First-principles data

* zirconium disilicide (ZrSi₂) (space group Cmcm, #63), (110) face, outer planes as cut: Si/Si/Si/Si at depths of 0.0/0.7/1.1/1.8 Å, axes: 3.7 × 14.8 × 3.7 Å: r²SCAN+rVV10//rev-vdW-DF2 (remark: not checked against measurements) vacuum work function 5.0 eV [observed: ZrSi2 (Cmcm): work function = 4.1 eV]
* (10-11) WAl₅ surface (space group P6₃22, #182), outer planes as cut: Al/Al/Al/W at depths of 0.0/0.3/0.7/1.0 Å: r²SCAN+rVV10//rev-vdW-DF2 (remark: not checked against measurements; the surface reconstructs far from this termination) vacuum work function 4.4 eV
* rhodium aluminide (RhAl) (space group Pm-3m, #221), (211) face: RPBE//rev-vdW-DF2 (remark: not checked against measurements) vacuum work function 4.3 eV
* rhodium metal (Rh) (space group Fm-3m, #225), (557) face, stepped surface with (111) terraces, unreconstructed: GGA-PBEsol (remark: not checked against measurements) vacuum work function 5.1 eV [observed: Rh (fcc, Fm-3m): work function = 4.98 eV (298 K)]
* (111) Rh₂Si surface (space group Pnma, #62), outer planes as cut: Rh/Si/Si/Rh at depths of 0.0/0.1/0.3/0.9 Å, axes: 5.5 × 3.9 × 7.4 Å: optB88-vdW//rev-vdW-DF2 (remark: not checked against measurements) vacuum work function 5.1 eV
* ruthenium metal (Ru) (space group P6₃/mmc, #194), (10-15) face, outer planes as cut: Ru/Ru/Ru/Ru at depths of 0.0/0.1/0.8/0.9 Å: rev-vdW-DF2 (remark: not checked against measurements) vacuum work function 4.8 eV [observed: Ru (hexagonal close packed, P63/mmc): work function = 4.71 eV]
* molybdenum disilicide (MoSi₂) (space group I4/mmm, #139), (112) face, outer planes as cut: Si/Si/Mo/Si at depths of 0.0/0.7/1.3/2.0 Å, axes: 3.2 × 3.2 × 7.9 Å: r²SCAN+rVV10//rev-vdW-DF2 (remark: not checked against measurements) vacuum work function 4.6 eV [observed: MoSi2 (I4/mmm): work function = 4.73 eV]
* 1 ML pseudomorphic Mo/W(110): GGA-PBEsol (remark: the added element's arrangement is assumed) vacuum work function 4.7 eV
* copper dialuminide (CuAl₂) (space group I4/mcm, #140), (101) face, outer planes as cut: Cu/Al/Al/Cu at depths of 0.0/0.3/1.5/1.9 Å, axes: 6.0 × 6.0 × 4.9 Å: rev-vdW-DF2 (remark: not checked against measurements) vacuum work function 4.4 eV
* iridium (Ir) (space group Fm-3m, #225), (310) face, step-cut slab, t = 15.8 Å, 2D cell parameters 7.19 Å, 7.19 Å and 115°: r²SCAN vacuum work function 5.3 eV [observed: Ir (phase not stated): work function = 5.4 eV (Richardson work function, thermionic emission)]
* W/Mo(110) surface alloy with 0.25 ML W in the top layer: RPBE (remark: the added element's arrangement is assumed) vacuum work function 4.5 eV
* niobium monocarbide (NbC) (space group Fm-3m, #225), (111) face, step-cut slab, t = 15.5 Å, 2D cell parameters 6.34 Å, 6.34 Å and 60°: r²SCAN vacuum work function (the lower of its 2 distinct values) 2.0 eV, vacuum work function (the higher of its 2 distinct values) 4.8 eV